DFT results

formula  system  functional  nearest-neighbour distance from adsorbate Ru to surface Ru [Å]  minimum bond length from adsorbed-species carbon to surface ruthenium [Å]  longest Ru–C bond in the adsorbed species [Å]  r_max(C–C), adsorbate-internal bonds [Å]
Ru(CH2CHCHCH2)(PhEt) adsorbed on Ru(0001) precovered with 0.6 PhEt per nm²  1.59 nm² cell, PhEt: ethylbenzene  rev-vdW-DF2  2.47  2.14  2.27  1.52